First-principles data

Task: estimate the ωB97M-V/SMD//B3LYP-D4 with no outer waters result for aqueous [VO(C3H3O4)(C3H4O4)(OH)]⁺ (distorted octahedral, singlet, ligand bound by 4 carboxyl O, protonated at carboxyl O ×3; ligand, in any protonation state: malonate).
Answer: min. WBI, V–O(ligand carboxyl) 0.15, largest Wiberg bond index between V and a carboxyl O of the ligand 0.67, vanadium–oxo Wiberg bond order (WBO) 2.17 and V-OH bond order (Wiberg) 1.10